Calculated properties

When a free-standing (001) film of 6 cation layers cut from polar orthorhombic (Pca21) HfO2 (polar axis c, with 1 × (O²⁻ added on the positive face and O²⁻ taken off on the negative face) per 26 Å² cell, faces named by its polarization as cut) is calculated with HSE06 on r2SCAN+rVV10 geometries (remark: not checked against measurements; the film left that phase as it relaxed, and what it became depends on the search; rough, as the bare film leaves this phase), the energy change from the bare film (per pair of charges put on the faces, negative if favorable) is 0.000 eV.